Simulation summary

tetragonal TiSrO3, Mn-for-Ti substitution (Mn_Ti), charge -1, spin 2, about C1 symmetry, nucleus: Mn with 6 O at 1.92 to 2.10 Å, part of the defect and with the most spin
functional: DD-PBE0 on HSE06 geometries
remark: not checked against measurements; some of the distortion may be the host's own
quadrupole coupling eQVzz/h of ⁵⁵Mn: -57.3 MHz

GaN, Mn-for-Ga substitution paired with a vacant Ga site (Mn_Ga–Va_Ga), charge -2, spin 3/2, about Cs symmetry, nucleus: Mn with 4 N at 1.72 to 1.99 Å, part of the defect and with the most spin
functional: DD-PBE0 on HSE06 geometries
remark: not checked against measurements; may be spin-contaminated
quadrupole coupling eQVzz/h of ⁵⁵Mn: 70.1 MHz